Task: estimate the r²SCAN result for ZnO in the NaCl (B1) structure with 12.5% aluminum on the metal sites and compensating metal vacancies on 6.25% of them (stress-free, one quasi-random Zn39Al6O48 cell).
Answer: lattice constant a 4.230 Å